DFT results

Al4P2AsSb in R3m, Te substituting for Sb, 1 in 4 | r2SCAN | unit-cell edge length a: 4.022 Å | c-axis lattice parameter: 39.51 Å | mean distance between the dopant and its 4 nearest neighbours: 2.682 Å | change in cell volume per atom: -0.486 %